Computed values

rutile germanium dioxide (space group #136), (N(O) + V(O)) complex, charge -1, C1 symmetry by r²SCAN -> mean distance from N to 3 Ge neighbours (for the defect's N) 1.830 Å, net spin moment 0 μB